[r²SCAN] D019 Mn3Ge, uniaxially strained by -1.5% along [0001]: N(E) within ~0.2 eV of E_F = 0.704 states/eV per atom, spin polarization near the Fermi level = -23.20 %, max. atomic spin moment m_s = 3.536 μB, strain energy E_s = 1.685 meV/atom, stress along the uniaxial loading direction (positive for tension) = -2.652 GPa; vs experiment: unstrained Mn3Ge (D0_19, P63/mmc): ordered moment 2.4 μB (for Mn, 77 K, composition Mn3.4Ge)
[vdW-DF2] NiAl4 in R-3m (remark: doubtful: it relaxed to a cell whose proportions differ from the given one's by over 8%): N(E) within ~0.2 eV of E_F = 0.447 states/eV per atom
[r²SCAN] NbWHfC3 in P3m1: N(E) within ~0.2 eV of E_F = 0.421 states/eV per atom
[r2SCAN+rVV10] Au2AgCu in Immm, #71: N(E) within ~0.2 eV of E_F = 0.251 states/eV per atom, average electron speed at the Fermi level = 11.59 10⁵ m/s